Simulation summary

When the reaction N-ZrCl3* + NH3 + NH3 → N-ZrCl2(NH2)* + NH3·HCl (co-reactant's ligand exchange; following N-H* + ZrCl4 → N-ZrCl3* + HCl; the grafted Zr is bonded to one N and three NH2 of the surface) on β-Si3N4(0001) surface with 6.0 NH2/nm² and 6.0 NH/nm² (periodic surface cell, 1.50 nm²) is calculated with ωB97M-V//r2SCAN+rVV10 (remark: not checked against measurements), the co-adsorption energy of both molecules before reaction (negative if bound) is -0.91 eV and the reaction energy (from the separated reactants to the adsorbed products, before desorption) is -0.25 eV.
We ran HSE06-D3(BJ)//r2SCAN+rVV10 on the etch step (*Si)3Si(OH) + HF(g) + H2O(g) → (*Si)2SiF(OH) + *SiH + H2O(g) (HF breaking the Si-Si back bond, with H2O as the proton's relay) on OH-passivated Si(111) with one OH per outermost Si atom (supercell cross-section 1.15 nm²) (remark: not checked against measurements) and found that its co-adsorption energy of both molecules before reaction (negative if bound) is -1.64 eV, its reaction energy (from the separated reactants to the separated products) is -0.60 eV, its reaction energy (from the separated reactants to the adsorbed products, before desorption) is -1.12 eV and its desorption energy of the gaseous product is 0.51 eV.
When the etch step *Al + *OH + HF(g) + HF(g) → *Al-F + HF(g) + H2O(g) (HF turning OH into H2O, with a second HF as the proton's relay) on AlN(10-10), with one OH on each top Al and one H on each top N (0.93 nm² cell) is calculated with HSE06-D3(BJ)//r2SCAN+rVV10 (remark: not checked against measurements; the surface is metastable, as it has a lower form), the co-adsorption energy of both molecules before reaction (negative if bound) is -1.46 eV, the reaction energy (from the separated reactants to the separated products) is -0.38 eV, the reaction energy (from the separated reactants to the separated products, at the best site found) is -0.38 eV, the reaction energy (from the separated reactants to the adsorbed products, before desorption) is -1.25 eV and the desorption energy of both gaseous products is 0.87 eV.
When the etch step (*Ge)Ge(OH)3 + H2O(g) + NH3(g) → *GeH + Ge(OH)4(g) + NH3(g) (H2O breaking the last Ge-Ge back bond, with NH3 as the proton's relay; once the site has reacted with 2 H2O) on (110) surface of germanium with every outermost atom terminated by a single hydrogen atom (supercell cross-section 1.36 nm²) is calculated with HSE06-D3(BJ)//r2SCAN+rVV10 with a ωB97M-V cluster correction (remark: not checked against measurements), the co-adsorption energy of both molecules before reaction (negative if bound) is -0.92 eV.
When the etch step (*O)2Si(OH)2 + HCl(g) + H2O(g) → (*O)2SiCl(OH) + H2O(g) + H2O(g) (HCl replacing OH, with H2O as the proton's relay) on OH-terminated α-quartz SiO2(0001) (9.7 geminal silanols/nm²) (1.44 nm^2 surface supercell) is calculated with ωB97M-V//r2SCAN+rVV10 with a CCSD(T) cluster correction (remark: not checked against measurements; a proton is already shared or passed in the adsorbed state), the co-adsorption energy of both molecules before reaction (negative if bound) is -0.59 eV.
When the etch step *Mg + *OH + HF(g) + NH3(g) → *Mg-F + H2O(g) + NH3(g) (HF turning OH into H2O, with NH3 as the proton's relay) on hydroxylated MgO(111), with 13.1 bridging OH per nm² (0.91 nm² cell) is calculated with r2SCAN+rVV10 (remark: not checked against measurements), the co-adsorption energy of both molecules before reaction (negative if bound) is -1.25 eV and the reaction energy (from the separated reactants to the separated products, at the best site found) is -0.94 eV.
We ran RPBE//r2SCAN+rVV10 on the etch step (*Si)2Si(OH)2 + H2O(g) + H2O(g) → (*Si)Si(OH)3 + *SiH + H2O(g) (H2O breaking the Si-Si back bond, with a second H2O as the proton's relay; once the site has reacted with 1 H2O) on Si0.5Ge0.5(100)-(2×1):H (one H per dimer atom) (Si site with initial bond lengths Si–O 1.64 and 1.65 Å, Si–Si 2.36 and 2.36 Å, cleavage of the 2.36 Å bond, 1.22 nm² surface cell) (remark: not checked against measurements; one random arrangement of the alloy) and found that its co-adsorption energy of both molecules before reaction (negative if bound) is -0.45 eV, its reaction energy (from the separated reactants to the separated products) is -0.21 eV, its reaction energy (from the separated reactants to the separated products, at the best site found) is -0.38 eV, its reaction energy (from the separated reactants to the adsorbed products, before desorption) is -0.17 eV and its desorption energy of the gaseous product is -0.04 eV.